Crystal; Symmetry; Case; Method; Remark; Result
Ba3Sr3Se2Te4; C2; -; PET-OMat-S (machine-learned potential); -; incompressibility 32 GPa
monoclinic YIn2ScN4; Pm, #6; -; DFT-PBEsol; without LO-TO splitting; top zone-centre optical mode 616 1/cm
hexagonal Na3Ca3AsSb2; P-62m, #189; -; DFT-r2SCAN; -; mean atomic volume 27.4 Å³ per atom
monoclinic Sc4TiO8; C2/m, #12; biaxial ε∥ = +1.5%, (010) plane; rev-vdW-DF2; -; mean atomic volume 12.5 Å³ per atom
tetragonal CaCuPtSi2; I-4m2, #119; -; DFT-HSE06; -; formation energy per atom -0.69 eV atom⁻¹
CuAuGaBO4; I-4; -; DFT-r2SCAN; -; lowest optical phonon frequency at Γ (imaginary shown as negative) -85.19 1/cm
monoclinic NaGaSe2O8; C2/m, #12; -; DFT (LDA); -; calculated direct band gap 2.838 eV
orthorhombic NbVAl; Imma, #74; -; N12; -; calculated band gap 0.00 eV